Calculated properties

Task: estimate the the study of adsorption in HSE06+D4 (starting from r2SCAN's structures) result for the IrGe(011) surface (Pnma).
Answer: adsorption energy of H by HSE06+D4 -0.70 eV, adsorption energy of CO by HSE06+D4 -1.88 eV and adsorption energy of H less that of CO by HSE06+D4 1.17 eV

Q: What does the study of adsorption in HSE06+D4 (starting from r2SCAN's structures) give for the (001) surface of HfTiO4 (C2/c)?
A: The adsorption energy of H by HSE06+D4 is 0.14 eV.

Task: estimate the the study of adsorption in HSE06+D4 (starting from r2SCAN's structures) result for the Ti5Mo2Zn2C6(0001) surface (R3m) (remark: on one of two sides that nearly tie).
Answer: adsorption energy of H by HSE06+D4 -0.49 eV

Task: estimate the the study of adsorption in HSE06+D4 (starting from r2SCAN's structures) result for the (100) surface of Sr2Bi2O5 (P21/m).
Answer: adsorption energy of H by HSE06+D4 0.58 eV

Q: What does the study of adsorption in HSE06+D4 (starting from r2SCAN's structures) give for the Ni3In2Sb(0001) surface (P-3m1)?
A: The adsorption energy of H by HSE06+D4 is -0.65 eV, the adsorption energy of S by HSE06+D4 is -1.43 eV and the adsorption energy of H less that of S by HSE06+D4 is 0.77 eV.

Q: What does the study of adsorption in HSE06+D4 (starting from r2SCAN's structures) give for the ZnAl2GeP4(102) surface (I-42m) (slab: large)?
A: The adsorption energy of H by HSE06+D4 is -0.29 eV.

Task: estimate the the study of adsorption in HSE06+D4 (starting from r2SCAN's structures) result for the (0001) surface of Co2Si5 (P-3m1).
Answer: adsorption energy of H by HSE06+D4 -0.53 eV, adsorption energy of S by HSE06+D4 -0.38 eV and adsorption energy of H less that of S by HSE06+D4 -0.15 eV

Q: What does the study of adsorption in HSE06+D4 (starting from r2SCAN's structures) give for the W3Ge(001) surface (P4/nmm)?
A: The adsorption energy of H by HSE06+D4 is -0.13 eV.

Q: What does the study of adsorption in HSE06+D4 (starting from r2SCAN's structures) give for the D022 WNi3(112) surface?
A: The adsorption energy of H by HSE06+D4 is -1.08 eV, the adsorption energy of Cl by HSE06+D4 is -2.26 eV and the adsorption energy of H less that of Cl by HSE06+D4 is 1.18 eV.

Q: What does the study of adsorption in HSE06+D4 (starting from r2SCAN+D4's structures) give for the La6SiTe5(01-14) surface (P-3m1)?
A: The adsorption energy of H by HSE06+D4 is -0.43 eV.

Q: What does the study of adsorption in HSE06+D4 (starting from r2SCAN+rVV10's structures) give for the (010) surface of Cs5RbPtTe2 (Amm2) (slab: large)?
A: The adsorption energy of H by HSE06+D4 is -0.42 eV.

Task: estimate the the study of adsorption in HSE06+D4 (starting from r2SCAN's structures) result for the YCu3Al2(110) surface (Cmmm).
Answer: adsorption energy of H by HSE06+D4 -0.82 eV, adsorption energy of N by HSE06+D4 -1.75 eV and adsorption energy of H less that of N by HSE06+D4 0.93 eV

Task: estimate the the study of adsorption in HSE06+D4 (starting from r2SCAN's structures) result for the PdTiF6(01-12) surface (R-3) (slab: large).
Answer: adsorption energy of H by HSE06+D4 0.11 eV

Task: estimate the the study of adsorption in HSE06+D4 (starting from r2SCAN's structures) result for the Hf2CN(10-14) surface (R-3m).
Answer: adsorption energy of H by HSE06+D4 0.19 eV, adsorption energy of N by HSE06+D4 0.08 eV and adsorption energy of H less that of N by HSE06+D4 0.10 eV